Simulation summary

At the r2SCAN shifted to the HSE06 gap level, monoclinic Au$_2$ZnF$_8$ (P2$_1$/c, no. 14) shows a long-wavelength index of refraction of 1.71, an electronic contribution to the dielectric constant of 2.92, an index of refraction n for 589 nm light of 1.74, a double refraction at long wavelengths of 0.247, an optical anisotropy Δn (589 nm) of 0.268 and an Abbe number of 32.
According to r2SCAN+rVV10, triclinic C$_{20}$H$_{16}$Cl$_4$ (P-1, no. 2) has a V/N of 10.0 Å³ per atom.